Relaxed structures from a DFT study of O on N's site at the threading edge (a-type) dislocation in AlN (P63mc)

They can include metastable forms and reference structures, such as a clean host or a free molecule. Learned potentials proposed many of the starting structures, and made any amorphous part.

The defect in the dipole's cell (Al340N339O, charge +1), relaxed in r2SCAN:
680
Lattice="26.4386 0 -0.0002 1.6211 26.9622 -0.0001 0 0 9.9566" pbc="T T T"
Al 22.245 16.139 0.007
Al 25.141 16.33 -0.001
Al 19.388 16.541 0.004
Al 23.613 18.951 0
Al 21.099 19.213 0.027
Al 18.129 19.397 0.003
Al 19.851 22.139 0.099
N 9.001 9.064 1.817
N 22.246 16.208 1.838
N 23.616 18.933 1.835
N 22.147 0.147 1.9
N 18.88 0.21 1.9
N 25.441 0.229 1.898
N 2.332 0.401 1.895
N 15.551 0.406 1.897
N 5.658 0.582 1.896
N 12.238 0.591 1.897
N 8.951 0.671 1.898
N 20.543 2.829 1.894
N 23.773 2.821 1.894
N 0.603 2.912 1.894
N 17.294 2.924 1.896
N 3.919 3.081 1.895
N 13.986 3.109 1.896
N 7.281 3.296 1.898
N 10.633 3.317 1.899
N 18.992 5.535 1.891
N 22.171 5.48 1.889
N 25.355 5.507 1.89
N 2.139 5.622 1.894
N 15.784 5.667 1.897
N 5.431 5.836 1.901
N 12.495 5.893 1.904
N 8.985 6.252 1.928
N 20.661 8.199 1.883
N 23.724 8.175 1.881
N 17.623 8.315 1.883
N 26.78 8.252 1.881
N 3.346 8.433 1.877
N 14.643 8.508 1.879
N 6.231 8.721 1.854
N 11.779 8.787 1.852
N 22.208 10.882 1.875
N 25.196 10.913 1.874
N 19.232 10.986 1.878
N 1.707 11.088 1.875
N 16.302 11.193 1.88
N 4.611 11.344 1.869
N 13.399 11.416 1.87
N 7.502 11.612 1.854
N 10.497 11.636 1.854
N 20.75 13.634 1.871
N 23.701 13.567 1.866
N 26.623 13.738 1.872
N 17.854 13.887 1.883
N 3.085 13.997 1.874
N 14.933 14.084 1.877
N 6.007 14.223 1.868
N 9.001 14.313 1.865
N 11.999 14.262 1.869
N 25.124 16.356 1.869
N 19.405 16.575 1.894
N 1.558 16.652 1.876
N 16.471 16.761 1.882
N 4.494 16.864 1.874
N 13.515 16.917 1.877
N 7.489 16.979 1.873
N 10.511 16.995 1.874
N 21.078 19.208 1.88
N 26.376 19.291 1.872
N 18.106 19.418 1.881
N 2.884 19.494 1.877
N 5.914 19.622 1.878
N 15.107 19.565 1.883
N 8.985 19.678 1.879
N 12.058 19.658 1.881
N 24.013 21.752 1.904
N 20.019 21.989 1.874
N 27.358 22.019 1.895
N 4.162 22.196 1.89
N 16.871 22.154 1.894
N 7.362 22.305 1.888
N 10.539 22.335 1.888
N 13.704 22.283 1.89
N 22.108 24.419 1.912
N 25.462 24.492 1.905
N 2.377 24.694 1.896
N 18.724 24.681 1.9
N 5.68 24.866 1.893
N 15.428 24.854 1.896
N 8.94 24.967 1.893
N 12.177 24.963 1.894
Al 18.904 2.025 2.473
Al 22.154 1.962 2.473
Al 25.423 2.034 2.474
Al 2.293 2.195 2.474
Al 15.602 2.205 2.474
Al 5.63 2.384 2.474
Al 12.276 2.399 2.474
Al 8.959 2.486 2.474
Al 20.569 4.629 2.475
Al 23.767 4.621 2.475
Al 0.551 4.707 2.476
Al 17.36 4.726 2.476
Al 3.823 4.869 2.478
Al 14.096 4.902 2.478
Al 7.171 5.082 2.501
Al 10.732 5.115 2.493
Al 19.103 7.331 2.479
Al 22.186 7.274 2.478
Al 25.277 7.301 2.478
Al 1.912 7.412 2.48
Al 16.056 7.462 2.481
Al 4.918 7.603 2.482
Al 13.077 7.657 2.482
Al 7.761 7.913 2.484
Al 10.272 7.958 2.491
Al 20.691 9.986 2.479
Al 23.712 9.96 2.478
Al 26.724 10.04 2.478
Al 17.703 10.11 2.48
Al 3.245 10.228 2.475
Al 14.768 10.308 2.476
Al 6.147 10.499 2.47
Al 11.872 10.558 2.471
Al 9.006 10.762 2.468
Al 22.21 12.652 2.479
Al 25.208 12.685 2.477
Al 19.233 12.767 2.481
Al 1.711 12.876 2.475
Al 16.325 12.993 2.478
Al 4.617 13.132 2.472
Al 13.41 13.201 2.474
Al 7.526 13.362 2.474
Al 10.488 13.385 2.474
Al 23.727 15.312 2.483
Al 20.729 15.39 2.488
Al 26.647 15.513 2.478
Al 17.866 15.687 2.484
Al 3.094 15.788 2.475
Al 14.942 15.875 2.478
Al 6.023 15.997 2.475
Al 11.992 16.035 2.476
Al 9.004 16.082 2.475
Al 22.252 17.902 2.494
Al 25.097 18.115 2.477
Al 1.484 18.445 2.477
Al 19.515 18.393 2.483
Al 4.439 18.647 2.474
Al 16.556 18.554 2.479
Al 13.554 18.701 2.475
Al 7.465 18.759 2.473
Al 10.515 18.775 2.474
Al 22.655 20.464 2.46
Al 25.829 21.025 2.463
Al 18.425 21.196 2.461
Al 2.609 21.264 2.468
Al 5.796 21.403 2.47
Al 12.104 21.444 2.472
Al 15.246 21.351 2.472
Al 8.958 21.463 2.471
Al 23.816 23.579 2.47
Al 20.35 23.709 2.465
Al 27.201 23.804 2.471
Al 17.025 23.946 2.468
Al 4.073 23.982 2.471
Al 7.332 24.094 2.471
Al 10.555 24.127 2.472
Al 13.772 24.075 2.472
Al 22.124 26.265 2.472
Al 25.431 26.312 2.472
Al 2.327 26.488 2.473
Al 18.793 26.473 2.472
Al 5.651 26.66 2.472
Al 15.476 26.654 2.472
Al 8.94 26.767 2.472
Al 12.198 26.766 2.472
N 7.728 7.831 4.339
N 10.302 7.858 4.34
N 9.01 10.733 4.326
N 7.536 13.343 4.349
N 10.484 13.366 4.35
N 22.24 17.851 4.347
N 25.082 18.101 4.344
N 18.902 2.043 4.385
N 22.155 1.979 4.385
N 25.425 2.058 4.384
N 2.295 2.224 4.384
N 15.602 2.229 4.385
N 5.636 2.412 4.388
N 12.274 2.423 4.389
N 8.96 2.508 4.389
N 20.571 4.64 4.379
N 23.766 4.634 4.379
N 0.548 4.725 4.379
N 17.364 4.738 4.381
N 3.819 4.892 4.383
N 14.103 4.92 4.385
N 7.195 5.12 4.391
N 10.725 5.141 4.392
N 19.109 7.328 4.371
N 22.186 7.276 4.371
N 25.273 7.302 4.37
N 1.899 7.407 4.367
N 16.073 7.45 4.369
N 4.889 7.581 4.36
N 13.112 7.629 4.361
N 20.688 9.978 4.367
N 23.713 9.955 4.366
N 26.729 10.03 4.364
N 17.698 10.094 4.367
N 3.251 10.211 4.363
N 14.767 10.288 4.366
N 6.153 10.473 4.352
N 11.871 10.528 4.351
N 22.207 12.642 4.363
N 19.219 12.747 4.366
N 25.218 12.672 4.36
N 1.725 12.859 4.363
N 16.316 12.973 4.369
N 4.631 13.112 4.36
N 13.4 13.181 4.362
N 23.726 15.292 4.355
N 20.718 15.363 4.364
N 26.651 15.499 4.36
N 17.865 15.669 4.374
N 3.102 15.769 4.364
N 14.938 15.858 4.369
N 6.031 15.983 4.36
N 11.987 16.021 4.362
N 9.005 16.071 4.359
N 1.471 18.428 4.366
N 19.516 18.372 4.377
N 16.564 18.543 4.376
N 4.433 18.639 4.368
N 13.556 18.693 4.371
N 7.463 18.755 4.368
N 10.515 18.772 4.368
N 22.619 20.519 4.396
N 25.793 21.032 4.397
N 18.409 21.192 4.379
N 2.591 21.271 4.385
N 5.789 21.412 4.379
N 12.108 21.449 4.378
N 15.254 21.353 4.382
N 8.957 21.47 4.376
N 23.813 23.593 4.4
N 20.351 23.762 4.384
N 27.194 23.826 4.389
N 4.07 24.004 4.384
N 17.03 23.964 4.389
N 7.332 24.113 4.381
N 10.557 24.141 4.381
N 13.776 24.09 4.384
N 22.123 26.28 4.394
N 25.432 26.334 4.389
N 2.328 26.517 4.385
N 18.792 26.503 4.385
N 5.654 26.688 4.385
N 15.476 26.677 4.387
N 8.943 26.789 4.385
N 12.199 26.786 4.385
Al 5.423 5.846 4.939
Al 12.51 5.899 4.936
Al 8.993 6.308 4.859
Al 9.004 9.005 4.938
Al 18.877 0.242 4.962
Al 22.15 0.175 4.962
Al 25.448 0.263 4.961
Al 2.337 0.435 4.962
Al 15.544 0.439 4.963
Al 5.661 0.609 4.96
Al 12.234 0.616 4.96
Al 8.951 0.692 4.959
Al 20.543 2.849 4.961
Al 23.777 2.843 4.961
Al 0.606 2.939 4.96
Al 17.292 2.949 4.96
Al 3.921 3.11 4.958
Al 13.985 3.135 4.958
Al 7.283 3.326 4.952
Al 10.632 3.342 4.952
Al 18.996 5.543 4.96
Al 22.172 5.489 4.961
Al 25.354 5.518 4.959
Al 2.132 5.634 4.955
Al 15.793 5.676 4.954
Al 20.661 8.192 4.965
Al 23.724 8.17 4.964
Al 26.78 8.245 4.963
Al 17.624 8.303 4.964
Al 3.343 8.419 4.963
Al 14.649 8.488 4.963
Al 6.236 8.688 4.953
Al 11.774 8.747 4.953
Al 22.206 10.864 4.969
Al 25.206 10.896 4.967
Al 19.221 10.963 4.968
Al 1.721 11.068 4.964
Al 16.291 11.168 4.965
Al 4.628 11.32 4.96
Al 13.386 11.389 4.962
Al 7.517 11.581 4.957
Al 10.488 11.606 4.958
Al 23.71 13.537 4.971
Al 20.735 13.599 4.973
Al 26.641 13.716 4.966
Al 17.836 13.858 4.967
Al 3.106 13.972 4.962
Al 14.916 14.059 4.966
Al 6.026 14.201 4.962
Al 11.986 14.241 4.963
Al 9.004 14.296 4.96
Al 22.242 16.158 4.981
Al 25.131 16.337 4.966
Al 19.395 16.542 4.968
Al 1.573 16.629 4.965
Al 16.459 16.741 4.971
Al 4.506 16.846 4.965
Al 13.505 16.9 4.968
Al 7.494 16.967 4.964
Al 10.507 16.984 4.964
Al 23.586 18.922 4.962
Al 21.098 19.142 4.998
Al 26.358 19.271 4.972
Al 18.109 19.405 4.985
Al 2.876 19.483 4.97
Al 5.912 19.619 4.967
Al 15.104 19.556 4.972
Al 8.983 19.677 4.966
Al 12.056 19.654 4.967
Al 24.013 21.775 4.967
Al 27.355 22.038 4.968
Al 4.16 22.212 4.966
Al 16.854 22.175 4.975
Al 7.362 22.317 4.965
Al 10.538 22.345 4.965
Al 13.701 22.293 4.967
Al 22.114 24.457 4.969
Al 25.472 24.529 4.965
Al 2.382 24.727 4.965
Al 18.705 24.729 4.972
Al 5.683 24.892 4.963
Al 15.421 24.88 4.966
Al 8.941 24.986 4.963
Al 12.174 24.982 4.963
Al 19.875 22.119 5.073
N 6.231 8.721 6.832
N 11.779 8.787 6.83
N 9.001 9.064 6.795
N 4.611 11.344 6.847
N 13.399 11.416 6.848
N 7.502 11.612 6.832
N 10.497 11.636 6.832
N 23.703 13.56 6.846
N 6.008 14.223 6.846
N 9.001 14.313 6.844
N 11.999 14.262 6.847
N 25.124 16.355 6.84
N 23.625 18.945 6.834
N 22.147 0.147 6.878
N 18.88 0.21 6.879
N 25.441 0.23 6.876
N 2.332 0.401 6.874
N 15.551 0.406 6.875
N 5.658 0.582 6.874
N 12.238 0.591 6.876
N 8.951 0.671 6.876
N 20.543 2.828 6.872
N 23.773 2.821 6.872
N 0.603 2.912 6.873
N 17.294 2.924 6.874
N 3.919 3.081 6.873
N 13.986 3.109 6.875
N 7.281 3.296 6.876
N 10.633 3.317 6.877
N 18.992 5.535 6.87
N 22.17 5.48 6.868
N 25.355 5.506 6.869
N 2.139 5.622 6.872
N 15.783 5.667 6.875
N 5.431 5.836 6.88
N 12.495 5.893 6.882
N 8.985 6.252 6.907
N 20.661 8.198 6.861
N 23.724 8.174 6.86
N 17.622 8.314 6.862
N 26.78 8.251 6.859
N 3.346 8.433 6.856
N 14.643 8.508 6.857
N 22.208 10.88 6.855
N 25.197 10.911 6.852
N 19.232 10.983 6.856
N 1.707 11.088 6.853
N 16.302 11.192 6.858
N 20.748 13.627 6.852
N 26.623 13.737 6.85
N 17.854 13.886 6.861
N 3.085 13.997 6.852
N 14.933 14.084 6.855
N 22.247 16.188 6.852
N 19.405 16.574 6.865
N 1.559 16.652 6.854
N 16.47 16.762 6.86
N 4.495 16.864 6.852
N 13.515 16.917 6.855
N 7.489 16.979 6.851
N 10.511 16.995 6.852
N 21.07 19.212 6.885
N 26.381 19.293 6.854
N 18.102 19.42 6.867
N 2.886 19.495 6.856
N 5.915 19.622 6.857
N 15.105 19.565 6.863
N 8.985 19.678 6.858
N 12.058 19.658 6.86
N 24.011 21.756 6.892
N 20.028 21.986 6.854
N 27.357 22.019 6.875
N 4.162 22.196 6.869
N 16.872 22.155 6.873
N 7.362 22.305 6.866
N 10.539 22.335 6.866
N 13.704 22.283 6.868
N 22.109 24.42 6.89
N 25.462 24.492 6.884
N 2.377 24.694 6.875
N 18.724 24.68 6.878
N 5.68 24.866 6.872
N 15.428 24.854 6.875
N 8.94 24.967 6.871
N 12.177 24.963 6.872
Al 6.147 10.499 7.448
Al 11.872 10.558 7.45
Al 9.006 10.762 7.447
Al 22.255 17.903 7.384
Al 25.103 18.113 7.444
Al 22.641 20.466 7.409
Al 25.824 21.024 7.437
Al 18.429 21.198 7.435
Al 2.608 21.265 7.446
Al 5.796 21.404 7.448
Al 15.247 21.351 7.45
Al 8.958 21.463 7.45
Al 23.815 23.581 7.446
Al 20.35 23.709 7.439
Al 27.2 23.804 7.449
Al 17.026 23.947 7.446
Al 4.073 23.982 7.449
Al 7.332 24.094 7.45
Al 22.124 26.266 7.449
Al 25.431 26.312 7.45
Al 18.793 26.473 7.448
Al 8.94 26.767 7.45
Al 18.903 2.025 7.452
Al 22.154 1.962 7.451
Al 25.423 2.035 7.452
Al 2.293 2.195 7.452
Al 15.602 2.205 7.452
Al 5.63 2.384 7.452
Al 12.276 2.399 7.452
Al 8.959 2.486 7.452
Al 20.569 4.629 7.453
Al 23.767 4.621 7.453
Al 0.551 4.707 7.454
Al 17.36 4.726 7.454
Al 3.823 4.869 7.457
Al 14.096 4.902 7.456
Al 7.171 5.082 7.48
Al 10.732 5.115 7.472
Al 19.103 7.331 7.458
Al 22.186 7.274 7.456
Al 25.278 7.3 7.457
Al 1.912 7.412 7.458
Al 16.056 7.461 7.459
Al 4.918 7.603 7.46
Al 13.077 7.657 7.46
Al 7.761 7.913 7.462
Al 10.272 7.958 7.469
Al 20.691 9.985 7.458
Al 23.713 9.959 7.457
Al 26.725 10.039 7.456
Al 17.702 10.109 7.458
Al 3.245 10.228 7.454
Al 14.768 10.308 7.454
Al 22.21 12.649 7.457
Al 25.211 12.681 7.454
Al 19.231 12.764 7.458
Al 1.712 12.876 7.452
Al 16.324 12.993 7.455
Al 4.617 13.132 7.45
Al 13.41 13.201 7.452
Al 7.526 13.362 7.452
Al 10.488 13.385 7.452
Al 23.736 15.303 7.455
Al 20.72 15.382 7.458
Al 26.648 15.513 7.451
Al 17.866 15.687 7.456
Al 3.095 15.788 7.452
Al 14.942 15.875 7.455
Al 6.023 15.997 7.453
Al 11.992 16.035 7.454
Al 9.004 16.082 7.453
Al 1.487 18.444 7.452
Al 19.509 18.389 7.454
Al 4.44 18.647 7.453
Al 16.554 18.554 7.457
Al 13.553 18.701 7.454
Al 7.465 18.759 7.452
Al 10.515 18.775 7.452
Al 12.104 21.444 7.451
Al 10.555 24.127 7.45
Al 13.772 24.076 7.45
Al 2.327 26.488 7.451
Al 5.651 26.66 7.45
Al 15.476 26.654 7.45
Al 12.198 26.766 7.45
N 19.11 7.33 9.349
N 22.186 7.278 9.349
N 25.273 7.303 9.348
N 1.899 7.407 9.346
N 16.073 7.451 9.347
N 4.889 7.581 9.339
N 13.112 7.629 9.34
N 7.728 7.831 9.317
N 10.302 7.858 9.319
N 20.689 9.981 9.346
N 23.713 9.957 9.344
N 26.728 10.031 9.343
N 17.699 10.096 9.346
N 3.251 10.21 9.341
N 14.767 10.288 9.344
N 6.153 10.473 9.33
N 11.871 10.528 9.33
N 9.01 10.732 9.304
N 22.207 12.651 9.342
N 25.216 12.677 9.339
N 19.222 12.755 9.344
N 1.726 12.859 9.34
N 16.316 12.973 9.347
N 4.632 13.111 9.338
N 13.4 13.181 9.34
N 7.537 13.343 9.327
N 10.484 13.366 9.328
N 23.727 15.311 9.33
N 20.724 15.391 9.337
N 26.653 15.498 9.336
N 17.868 15.67 9.35
N 3.104 15.768 9.342
N 14.939 15.858 9.347
N 6.031 15.983 9.338
N 11.988 16.021 9.34
N 9.006 16.071 9.337
O 22.259 17.852 9.302
N 25.054 18.087 9.316
N 1.463 18.422 9.343
N 4.43 18.638 9.347
N 7.462 18.755 9.346
N 10.517 18.772 9.347
N 18.902 2.044 9.363
N 22.155 1.979 9.363
N 25.424 2.057 9.362
N 2.295 2.224 9.362
N 15.602 2.23 9.363
N 5.636 2.412 9.367
N 12.274 2.423 9.367
N 8.96 2.508 9.367
N 20.571 4.641 9.358
N 23.766 4.635 9.357
N 0.548 4.725 9.358
N 17.365 4.739 9.359
N 3.819 4.891 9.362
N 14.103 4.92 9.363
N 7.195 5.12 9.369
N 10.725 5.141 9.37
N 19.569 18.365 9.354
N 16.58 18.539 9.354
N 13.562 18.692 9.35
N 22.598 20.46 9.362
N 25.779 21.019 9.375
N 18.412 21.187 9.355
N 2.587 21.268 9.363
N 5.787 21.411 9.357
N 12.109 21.448 9.356
N 15.255 21.35 9.359
N 8.957 21.47 9.355
N 23.804 23.584 9.378
N 20.347 23.768 9.36
N 27.191 23.821 9.367
N 4.068 24.002 9.362
N 17.031 23.961 9.368
N 7.332 24.112 9.36
N 10.557 24.141 9.359
N 13.777 24.089 9.362
N 22.123 26.28 9.372
N 25.43 26.332 9.367
N 2.327 26.516 9.364
N 18.791 26.506 9.363
N 5.653 26.687 9.363
N 15.476 26.676 9.365
N 8.943 26.789 9.363
N 12.199 26.785 9.363
Al 8.993 6.308 9.838
Al 18.877 0.243 9.941
Al 22.15 0.175 9.94
Al 25.448 0.262 9.94
Al 2.337 0.434 9.94
Al 15.544 0.441 9.942
Al 5.661 0.609 9.938
Al 12.234 0.616 9.939
Al 8.951 0.692 9.937
Al 20.543 2.849 9.94
Al 23.776 2.843 9.939
Al 0.606 2.939 9.938
Al 17.292 2.949 9.938
Al 3.921 3.11 9.936
Al 13.985 3.136 9.936
Al 7.283 3.326 9.93
Al 10.632 3.342 9.93
Al 18.996 5.544 9.938
Al 22.172 5.49 9.939
Al 25.354 5.519 9.938
Al 2.132 5.635 9.933
Al 15.793 5.676 9.932
Al 5.422 5.846 9.917
Al 12.51 5.9 9.914
Al 20.661 8.194 9.943
Al 23.724 8.172 9.943
Al 26.78 8.245 9.942
Al 17.625 8.304 9.943
Al 3.343 8.418 9.941
Al 14.649 8.488 9.941
Al 6.236 8.688 9.931
Al 11.774 8.747 9.931
Al 9.004 9.004 9.917
Al 22.206 10.869 9.947
Al 25.205 10.899 9.946
Al 19.222 10.967 9.947
Al 1.722 11.068 9.943
Al 16.29 11.168 9.943
Al 4.628 11.319 9.938
Al 13.386 11.389 9.94
Al 7.517 11.581 9.936
Al 10.488 11.606 9.937
Al 26.644 13.715 9.945
Al 17.834 13.858 9.947
Al 3.108 13.971 9.941
Al 14.915 14.059 9.945
Al 6.026 14.201 9.94
Al 11.986 14.241 9.942
Al 9.004 14.296 9.939
Al 1.576 16.625 9.945
Al 4.507 16.845 9.944
Al 13.506 16.899 9.946
Al 7.494 16.967 9.942
Al 10.508 16.984 9.943
Al 26.352 19.26 9.949
Al 2.87 19.48 9.948
Al 5.91 19.618 9.945
Al 8.983 19.677 9.944
Al 12.058 19.654 9.945
Al 24.014 21.772 9.944
Al 27.351 22.034 9.946
Al 4.158 22.211 9.944
Al 7.361 22.317 9.943
Al 10.538 22.344 9.943
Al 13.701 22.292 9.946
Al 22.11 24.458 9.948
Al 25.47 24.527 9.944
Al 2.381 24.725 9.943
Al 5.683 24.891 9.942
Al 15.421 24.88 9.945
Al 8.941 24.986 9.941
Al 12.175 24.982 9.941
Al 23.711 13.543 9.951
Al 20.735 13.608 9.951
Al 16.46 16.738 9.951
Al 15.112 19.553 9.95
Al 16.852 22.172 9.954
Al 18.702 24.736 9.951
